Calculated properties

compound	symmetry	system	theory	remark	specific surface energy [J/m²]
(100)-oriented HfTaN surface	P4/nmm	6.5 Å thick	HSE06	doubtful: it includes the strain energy of another functional's geometry	2.68
Cu2ZrTe3	C2/m	(001) surface, 21.4 Å film	r²SCAN	-	0.34